Simulation summary

At the vdW-DF2 level, gamma-InSe (space group R3m) shows a lowest zone-centre optic mode frequency (negative when imaginary) of 34.21 cm⁻¹.